Calculated properties

Calculations on caesium bromide (CsBr) (space group Fm-3m) (in the CsCl lattice) with PBE+D3(BJ) yield a mean high-frequency relative permittivity of 2.778, a zero-frequency electronic refractive index (directional average) of 1.667 and an optical birefringence (extraordinary minus ordinary) of 0.000. As measured, unstrained CsBr (Pm-3m) has an electronic permittivity of 2.78. As measured, unstrained CsBr (cubic, Pm-3m) has a refractive index of 1.6984 (at 589 nm, 298 K).